Computed values

| compound | case | functional | remark | saturation coverage (until sites run out or further molecules gain over 0.6 eV less than the first) [molecules per nm²] |
|---|---|---|---|---|
| methylated amorphous SiO2 with 2.8 × 10¹⁴ Si-CH3/cm² and 1.4 × 10¹⁴ OH/cm² (SiOCH model) | inhibitor layer of trichloro(propyl)silane (bound by Si(nPr)Cl3 + H* → SiC3H7Cl2* + HCl), lateral cell area: 1.45 nm² | rev-vdW-DF2//r²SCAN+rVV10 | r2SCAN+rVV10 missed its lab check on layers' densities and losses; another form might fill its gaps; one patch of a glass that a learned potential made; the slab may have a lower form; this layer may not form | 0.7 |